{"compound": "pair of neutral Br and Pb atoms in vacuum", "system": "lowest-energy state found, with respect to the isolated atoms", "method": "scalar-relativistic MP2", "remark": "not checked against measurements", "interaction energy at a separation of 0.5 Å [eV]": 3416.0, "interaction energy at a separation of 0.6 Å [eV]": 1845.8, "interaction energy at a separation of 0.7 Å [eV]": 1080.2, "interaction energy at a separation of 0.8 Å [eV]": 657.7, "interaction energy at a separation of 0.9 Å [eV]": 406.1, "interaction energy at a separation of 1 Å [eV]": 254.9}
{"compound": "pair of neutral N and Cu atoms in vacuum", "system": "lowest-energy state found, with respect to the isolated atoms", "method": "scalar-relativistic Hartree-Fock", "remark": "not checked against measurements", "interaction energy at a separation of 0.125 Å [eV]": 9782.6, "interaction energy at a separation of 0.15 Å [eV]": 7066.5, "interaction energy at a separation of 0.2 Å [eV]": 3998.6, "interaction energy at a separation of 0.25 Å [eV]": 2470.1, "interaction energy at a separation of 0.3 Å [eV]": 1640.8, "interaction energy at a separation of 0.35 Å [eV]": 1146.9}
{"compound": "pair of neutral He and F atoms in vacuum", "system": "lowest-energy state found, with respect to the isolated atoms", "method": "scalar-relativistic MP2", "remark": "not checked against measurements", "interaction energy at a separation of 0.6 Å [eV]": 24.78, "interaction energy at a separation of 0.7 Å [eV]": 16.34, "interaction energy at a separation of 0.8 Å [eV]": 11.59, "interaction energy at a separation of 0.9 Å [eV]": 7.997, "interaction energy at a separation of 1 Å [eV]": 5.388, "interaction energy at a separation of 1.1 Å [eV]": 3.626}
{"compound": "an isolated pair of neutral Nb and Ag atoms", "system": "lowest electronic state found, relative to the separate atoms", "method": "scalar-relativistic CCSD(T)", "remark": "not checked against measurements", "interaction energy at a separation of 1.6 Å [eV]": 14.28, "interaction energy at a separation of 1.8 Å [eV]": 5.463, "interaction energy at a separation of 2 Å [eV]": 1.377, "interaction energy at a separation of 2.2 Å [eV]": -0.501, "interaction energy at a separation of 2.4 Å [eV]": -1.319}
{"compound": "pair of neutral Li and Cs atoms in vacuum", "system": "lowest-energy state found, with respect to the isolated atoms", "method": "scalar-relativistic PBE0", "remark": "not checked against measurements", "interaction energy at a separation of 0.35 Å [eV]": 963.2, "interaction energy at a separation of 0.4 Å [eV]": 700.8, "interaction energy at a separation of 0.45 Å [eV]": 525.8, "interaction energy at a separation of 0.5 Å [eV]": 402.9, "interaction energy at a separation of 0.6 Å [eV]": 244.7, "interaction energy at a separation of 0.7 Å [eV]": 153.5}
{"compound": "pair of neutral Cl and Pb atoms in vacuum", "system": "lowest-energy state found, with respect to the isolated atoms", "method": "scalar-relativistic ωB97M-V", "remark": "not checked against measurements; lacks spin-orbit coupling, which matters here", "interaction energy at a separation of 1.6 Å [eV]": 12.27, "interaction energy at a separation of 1.8 Å [eV]": 2.778, "interaction energy at a separation of 2 Å [eV]": -1.520, "interaction energy at a separation of 2.2 Å [eV]": -3.271}
{"compound": "pair of neutral Se and Cd atoms in vacuum", "system": "lowest-energy state found, with respect to the isolated atoms", "method": "scalar-relativistic r²SCAN", "remark": "not checked against measurements", "interaction energy at a separation of 0.3 Å [eV]": 9892.8, "interaction energy at a separation of 0.35 Å [eV]": 6665.9, "interaction energy at a separation of 0.4 Å [eV]": 4717.3, "interaction energy at a separation of 0.45 Å [eV]": 3340.6, "interaction energy at a separation of 0.5 Å [eV]": 2385.3, "interaction energy at a separation of 0.6 Å [eV]": 1319.8}
{"compound": "pair of neutral Co and Ag atoms in vacuum", "system": "lowest-energy state found, with respect to the isolated atoms", "method": "scalar-relativistic Hartree-Fock", "remark": "not checked against measurements", "interaction energy at a separation of 2.2 Å [eV]": 0.806}